First-principles data

amorphous SiO<sub>2</sub> surface bearing 4.1 OH groups per nm², tetraisopropoxohafnium adsorbed on a full inhibitor layer of (dimethylamino)trimethylsilane (bound by SiMe3(NMe2) + H* → SiC3H9* + C2H7N; 2.8 per nm²), less one molecule per cell,, 1.45 nm² periodic slab model / transition-state theory on optB88-vdW//r²SCAN+rVV10 (remark: not checked against measurements; crowded by its periodic images; one patch of a glass that a learned potential made; the slab has a lower form; with estimated vibrations) / Arrhenius activation energy of molecular desorption (250 °C) 1.17 eV / log10 of the rate constant of molecular desorption in s⁻¹ (150 °C) 5.9 / log10 of the rate constant of molecular desorption in s⁻¹ (250 °C) 8.6 / log10 of the rate constant of molecular desorption in s⁻¹ (350 °C) 10.4